DFT results

Formula	Symmetry	Method	Result
wurtzite-derived Mg2SbN3	-	r²SCAN	rms atomic displacement of magnesium per Cartesian direction at 298 K 0.076 Å; rms atomic displacement of antimony per Cartesian direction at 298 K 0.060 Å; rms atomic displacement of nitrogen per Cartesian direction at 298 K 0.074 Å
BaAl4O7	Pnma	r²SCAN	rms atomic displacement of barium per Cartesian direction at 298 K 0.126 Å; rms atomic displacement of aluminum per Cartesian direction at 298 K 0.076 Å; rms atomic displacement of oxygen per Cartesian direction at 298 K 0.101 Å
Ba3SeF3	R-3	r²SCAN+rVV10	rms atomic displacement of barium per Cartesian direction at 298 K 0.105 Å; rms atomic displacement of selenium per Cartesian direction at 298 K 0.106 Å; rms atomic displacement of fluorine per Cartesian direction at 298 K 0.128 Å
CaV3O7	Pnma	r²SCAN+U	rms atomic displacement of calcium per Cartesian direction at 298 K 0.088 Å; rms atomic displacement of vanadium per Cartesian direction at 298 K 0.074 Å; rms atomic displacement of oxygen per Cartesian direction at 298 K 0.100 Å
Na2AlSi3O8(OH)	P-1	r²SCAN	rms atomic displacement of sodium per Cartesian direction at 298 K 0.126 Å; rms atomic displacement of aluminum per Cartesian direction at 298 K 0.080 Å; rms atomic displacement of hydrogen per Cartesian direction at 298 K 0.145 Å; rms atomic displacement of silicon per Cartesian direction at 298 K 0.078 Å; rms atomic displacement of oxygen per Cartesian direction at 298 K 0.106 Å
barium zincate (BaZnO2)	Pnma	r²SCAN	rms atomic displacement of barium per Cartesian direction at 298 K 0.093 Å; rms atomic displacement of zinc per Cartesian direction at 298 K 0.096 Å; rms atomic displacement of oxygen per Cartesian direction at 298 K 0.096 Å
ZnNiF4	Cmmm	r²SCAN+U	rms atomic displacement of zinc per Cartesian direction at 298 K 0.082 Å; rms atomic displacement of nickel per Cartesian direction at 298 K 0.075 Å; rms atomic displacement of fluorine per Cartesian direction at 298 K 0.101 Å
LuCu2O4	I41/a	r²SCAN	rms atomic displacement of lutetium per Cartesian direction at 298 K 0.062 Å; rms atomic displacement of copper per Cartesian direction at 298 K 0.064 Å; rms atomic displacement of oxygen per Cartesian direction at 298 K 0.073 Å
SrGe(PO4)2	C2/c	r²SCAN	rms atomic displacement of strontium per Cartesian direction at 298 K 0.092 Å; rms atomic displacement of germanium per Cartesian direction at 298 K 0.063 Å; rms atomic displacement of phosphorus per Cartesian direction at 298 K 0.064 Å; rms atomic displacement of oxygen per Cartesian direction at 298 K 0.087 Å
Sr3TiGe2O9	P-3m1	r²SCAN	rms atomic displacement of strontium per Cartesian direction at 298 K 0.071 Å; rms atomic displacement of titanium per Cartesian direction at 298 K 0.056 Å; rms atomic displacement of germanium per Cartesian direction at 298 K 0.050 Å; rms atomic displacement of oxygen per Cartesian direction at 298 K 0.078 Å
Ba3PtAl10O20	C2/m	r²SCAN	rms atomic displacement of barium per Cartesian direction at 298 K 0.091 Å; rms atomic displacement of platinum per Cartesian direction at 298 K 0.052 Å; rms atomic displacement of aluminum per Cartesian direction at 298 K 0.064 Å; rms atomic displacement of oxygen per Cartesian direction at 298 K 0.082 Å
Ba2Cu2AlF12	P-1	r²SCAN	rms atomic displacement of barium per Cartesian direction at 298 K 0.101 Å; rms atomic displacement of copper per Cartesian direction at 298 K 0.083 Å; rms atomic displacement of aluminum per Cartesian direction at 298 K 0.082 Å; rms atomic displacement of fluorine per Cartesian direction at 298 K 0.110 Å